SnF4(001) surface, top Sn atom (originally bonded to 6 F) carrying 1 NMe3, A = 1.65 nm² per surface cell | r²SCAN+rVV10 | net Bader charge on the Sn atom: 2.72 e | summed ligand Bader charge: 0.37 e | outward relaxation of the Sn atom: 0.25 Å | shortest Sn-surface bond distance, d_min: 2.09 Å | number of bonds anchoring the tin atom to the surface that remain: 5
Ge4SeS3 in P-1, Sn on Ge's site, an ordered alloy, on the 2i site with 3 S neighbours at a mean 2.44 Å | r²SCAN+rVV10 | Bader charge on Sn for defect charge state q = 0: 1.05 e